First-principles data

- Hf at the Σ13 (320)[001] symmetric tilt grain boundary in fcc Cu, substituting for Cu 2.7 Å from the boundary plane, one solute atom per 0.69 nm²: r2SCAN (remark: this method missed its lab check) E_seg relative to a substitutional site in bulk Cu (negative if bound) -0.76 eV
- Pt at the coincidence interface of Cu(111) with two sheets of graphene, one solute atom per 0.66 nm², matched at 12:13 surface cells, rotated by 16.1°, graphene strained by -1.5% and -1.5%: RPBE+D4 (remark: not checked against measurements; an idealized interface, with no sites tried inside the graphene) lowest segregation energy, referenced to a substitutional site in bulk Cu (negative values favour segregation) -0.27 eV
- Cu(111)/bcc Ta(110) CSL heterointerface containing V, Cu-site substitution (most open site), one solute atom every 0.78 nm², 14:10 lattice match of surface cells, rotated 10.2°, Ta under 3.1% and -2.7% strain: r2SCAN (remark: not checked against measurements; an idealized interface, with no sites tried inside the Ta) E_seg relative to a substitutional site in bulk Cu (negative if bound) -0.47 eV
- Zn segregated to the coincidence interface between Cu(111) and Ti(0001), 0.66 nm² of interface per solute atom, supercell with 4:3 surface cells, rotation angle 30°, in-plane strains in Ti of -0.6% and -0.6%: RPBE (remark: not checked against measurements; an idealized interface, with no sites tried inside the Ti) lowest segregation energy, referenced to a substitutional site in bulk Cu (negative values favour segregation) -0.02 eV